Calculated properties

r2SCAN+rVV10 predicts that the Au-Bi compound AuBi2 [Pa-3, #205] has a bulk modulus of 75 GPa.